Calculated properties

DFT (LDA) predicts that Sr3MgIrO6 in R-3c has a maximum spin magnetic moment on a single atom of 0.343 μ_B.
SevenNet-0+D3(BJ) (machine-learned potential) predicts that a (110)-oriented rock-salt strontium monoxide surface in Fm-3m (film thickness 9.0 Å) has a surface energy γ of 1.37 J m-2.